Simulation summary

When IrWO₅ (Amm2) is calculated with DFT-LDA, the volume is 12.7 Å³ per atom. When Co₂GaSn (P4/mmm) is calculated with DFT-LDA, the magnetic moment per atom is 0.36 μB per atom.